Calculated properties

According to HISS, tetragonal SrHfO₃ has a calculated widest gap in the density of states around E_F of 6.579 eV and a calculated energy gap between occupied and unoccupied states of 6.579 eV. When SrHfO3 (cubic perovskite, Pm-3m) is measured, the band gap is 6.1 eV.
According to DFT-r2SCAN, SrCa2NSb (P4/mmm) has a lattice parameter a of 4.885 angstrom, a c-axis length of 5.142 angstrom, a ρ of 4.108 g/cm^3, a mean nearest-neighbour distance of 2.670 angstrom and an average distance from Ca to its 2 nearest neighbors of 2.442 angstrom.
According to DFT-PBEsol, Co₂Pd (I4/mmm) has a density of states within about 0.4 eV of the Fermi energy of 1.023 states/eV per atom, a spin polarisation of the electronic states near the Fermi level of -59.07 % and a highest spin magnetic moment among all atomic sites of 1.741 μB.
At the r²SCAN+rVV10 level, Ru at the Ir position (Ru_Ir) in Ti₅TaIr₂ (P-4m2) (1 of 8 replaced) shows a ΔE_sub of 1.31 eV.
According to DFT-HSE06, MnSb₄Se₇ (C2/m) (remark: not the ground state) has a highest spin magnetic moment among all atomic sites of 4.486 μB.
According to DFT-r2SCAN, PdRuF₆ (R-3) has a ΔE_f of -1.77 eV/atom.
At the DFT-PBEsol level, the (100) surface plane of CuMnBiSe₃ (P2₁/m) (film 15.1 angstroms in thickness) (remark: not the ground state) shows a surface energy γ of 0.26 J/m2.
At the DFT-r2SCAN level, the (100) surface plane of Ba₂GaAsP (Pmmn) (film 8.6 angstroms in thickness) shows an ionisation energy of 3.87 eV.